{"formula": "PtY2Ge", "sg": "P21/m", "case": "(2 0 -1) surface", "xc": "DFT-PBEsol", "surface formation energy [J/m²]": 1.27}
{"formula": "Ag5Pt4", "sg": "I4/mmm", "case": "(3 0 1) surface", "xc": "RPBE", "RPBE ΔE_ads(*O) [eV]": 1.471, "ΔE_ads(OOH) at the RPBE level [eV]": 3.93, "RPBE adsorption energy of O relative to that of OOH [eV]": -2.46}
{"formula": "dicesium carbonate", "sg": "P21/c", "case": "(1 1 1) surface", "xc": "r²SCAN+rVV10", "remark": "perhaps lowered by a distortion", "surface formation energy [J/m²]": 0.34}
{"formula": "ZrB", "sg": "Cmcm", "xc": "DFT-PBEsol", "B0 [GPa]": 177}
{"formula": "double perovskite YSr2SbO6", "xc": "DFT-HSE06", "Nv*K* (electrons, HSE06)": 1, "minimum eigenvalue of the electron effective mass tensor at the HSE06 level [m_e]": 0.41, "me* (HSE06, heaviest direction) [m_e]": 0.43, "min[E_CB2(k) − E_CB1(k)] for k near the CBM (HSE06) [eV]": 0.20, "assured Fermi surface complexity factor for electrons from HSE06": 1, "assured m*_DOS,e (HSE06) [m_e]": 0.41}
{"formula": "MnBa2B6O12", "sg": "R-3", "xc": "DFT-HSE06", "theoretical minimum direct energy gap [eV]": 5.31}
{"formula": "ZrYN2", "sg": "R-3m", "case": "(10-14) surface", "xc": "DFT-r2SCAN", "surface formation energy [J/m²]": 1.35}
{"formula": "CuGe2As3", "sg": "Cc", "xc": "r²SCAN+rVV10", "average volume per atom [A^3/atom]": 21.7}
{"formula": "Li2MnI6", "sg": "R-3", "xc": "r²SCAN+rVV10", "mass density [g/cm^3]": 4.85, "energy relative to the most stable decomposition products [meV per atom]": 46, "cohesive energy (E_coh) [eV/atom]": 2.55}
{"formula": "Cu3VTe3Se", "sg": "R3m", "case": "(10-11) surface", "xc": "r²SCAN+rVV10", "semilocal EA [eV]": 3.65, "ionization energy (IE) calculated with a semilocal XC functional [eV]": 4.29}
{"formula": "AlRh3Mg2", "sg": "Cmmm", "case": "(1 1 0) surface", "xc": "DFT-r2SCAN", "vacuum work function [eV]": 4.01}
{"formula": "Nb2Sn3Ni3Li4O16", "sg": "Cm", "xc": "r²SCAN+U", "B0 [GPa]": 135}